At the rev-vdW-DF2 level, MoOF adsorbed on the Mo(110) surface precovered with 8.9 × 10^14 C atoms/cm² (surface cell area 1.12 nm²) (remark: the surface itself rearranges; the layer rearranges into a higher form than its reference, and a lower one may exist; an adsorbed state may be short-lived; the layer has a lower arrangement that the search missed; may include a further rebuilding of the surface) shows a d_min(Mo_ads-Mo_surf) of 2.65 Å, a shortest F–Mo bond length between adsorbate and surface of 2.17 Å, a shortest O–Mo bond length between adsorbate and surface of 2.02 Å, an intra-adsorbate Mo–F bond length of 2.49 Å and an intra-adsorbate Mo–O bond length of 2.37 Å.
According to rev-vdW-DF2, Mo(HF)N adsorbed on Mo/N-terminated β-Mo2N(001) (remark: some starts fell apart, so it may be short-lived) has a d_min(Mo_ads-Mo_surf) of 2.44 Å, a shortest N–Mo bond length between adsorbate and surface of 2.07 Å, an intra-adsorbate Mo–F bond length of 2.25 Å, an intra-adsorbate F–H bond length of 1.03 Å and an intra-adsorbate Mo–N bond length of 1.83 Å.
At the rev-vdW-DF2 level, MoI adsorbate on Mo3Si(110), Si-terminated shows a d_min(Mo_ads-Mo_surf) of 2.43 Å, a shortest Mo–Si bond length between adsorbate and surface of 2.54 Å and an intra-adsorbate Mo–I bond length of 2.63 Å.
According to rev-vdW-DF2, Mo(CH3C(CH2)(CH3)N)((CH3)3CN) adsorbed on Si-terminated hexagonal MoSi2(10-11) has a d_min(Mo_ads-Mo_surf) of 2.44 Å, a shortest Mo–Si bond length between adsorbate and surface of 2.59 Å, a shortest C–Si bond length between adsorbate and surface of 1.91 Å, a shortest N–Si bond length between adsorbate and surface of 1.79 Å, a shortest N–Mo bond length between adsorbate and surface of 2.30 Å and a maximum C–C bond distance in the adsorbate of 1.56 Å.